DFT results

| Formula | Case | Theory | Remark | Quadrupole coupling C_Q of ¹⁷O [MHz] |
|---|---|---|---|---|
| amorphous InGaZnO$_4$ cooled from the melt at 3 K/ps | O atom (bonded to 1 In, 1 Ga and 2 Zn; 3.95 Å from the defect) at an O vacancy (charge +2; the missing O was bonded to 2 In, 1 Ga and 1 Zn; nearest metals Zn at 2.0 Å, In at 2.4 Å, Ga at 2.6 Å, In at 2.8 Å and Zn at 3.2 Å) | LAK on r2SCAN geometries | such values missed their lab check; a learned potential made the glass | -2.54 |